{"compound": "ZrTiSbP", "space_group": "P63mc", "method": "DFT (r2SCAN)", "Re ε_r at 633 nm wavelength": 4.9, "ε_2 at 633 nm": 18}
{"compound": "CaAgAl6", "space_group": "P4/mmm, #123", "method": "DFT (r2SCAN)", "Re ε_r at 633 nm wavelength": 11, "ε_2 at 633 nm": 35}
{"compound": "Sr2Ag5In4", "space_group": "Fmmm, #69", "method": "DFT (r2SCAN)", "Re ε_r at 633 nm wavelength": -8.4, "ε_2 at 633 nm": 17}
{"compound": "Fe3Co4Ge", "space_group": "P4/mmm, #123", "method": "DFT (r2SCAN)", "Re ε_r at 633 nm wavelength": -1.5, "ε_2 at 633 nm": 28}